Computed values

| Compound | Space group | Method | Remark | Formation energy [eV per atom] |
|---|---|---|---|---|
| BeZn2Se3 | P3m1, no. 156 | DFT-PBEsol | - | -0.68 |
| VWP2 | Pmc2_1, no. 26 | PET-MAD-S 1.6 (machine-learned potential) | - | -0.64 |
| K5RbTe2F2 | I4/mmm, no. 139 | DFT-PBEsol | - | -1.71 |
| HfTiZnCu | P4mm, no. 99 | DFT-PBEsol | - | -0.14 |
| LaIr2Al2 | I4/mmm | DFT (LDA) | doubtful: it includes the strain energy of another functional's geometry | -0.77 |
| Ta2TiGeSi5 | C2 | LAK | doubtful: it includes the strain energy of another functional's geometry | -0.34 |
| Cr2CuRuNi2Ga2 | C222, no. 21 | DFT (LDA) | not the ground state; doubtful: it includes the strain energy of another functional's geometry | -0.05 |
| Sc5In3N8 | R-3m | PET-MAD-S 1.6 (machine-learned potential) | - | -1.36 |
| Cd5ZnO6 | P-4m2, no. 115 | DFT-HSE06 | - | -1.04 |
| AuAsSe4 | P-1, no. 2 | PET-OMat-S+D3(BJ) (machine-learned potential) | - | 0.11 |
| Nb2WB6 | R-3m, no. 166 | RPA@r2SCAN | - | -0.51 |
| MgCd2HgSSe3 | Pm, no. 6 | DFT (LDA) | - | -0.67 |
| orthorhombic perovskite YInO3 | - | SevenNet-0 (machine-learned potential) | - | -2.55 |
| YTiNbIr2 | I-4m2, no. 119 | DFT-HSE06 | doubtful: it includes the strain energy of another functional's geometry | -0.85 |
| WRh | P4/mmm, no. 123 | DFT-HSE06 | doubtful: it includes the strain energy of another functional's geometry | -0.22 |
| NaAgPtF6 | P312 | DFT-PBEsol | - | -1.62 |
| MnHgSe2 | R-3m, no. 166 | AM05 | doubtful: it includes the strain energy of another functional's geometry | -0.31 |
| In3AlP3Sb | R3m | PBEsol+SOC | doubtful: it includes the strain energy of another functional's geometry | -0.16 |
| CsAgC2 | P4_2/mmc, no. 131 | r2SCAN+D3(BJ) | - | 0.31 |
| ScHfNi | P4/nmm | DFT-r2SCAN | - | -0.28 |
| AgAlSiSe4 | I-4 | DFT-PBEsol | - | -0.50 |
| SrSc3Zn2 | P4/mmm | WC | doubtful: it includes the strain energy of another functional's geometry | -0.11 |
| HfAl5 | Cmmm, no. 65 | DFT-PBEsol | - | -0.21 |
| Li2HgPbTe4 | I-42m | optB86b-vdW | doubtful: it includes the strain energy of another functional's geometry | -0.37 |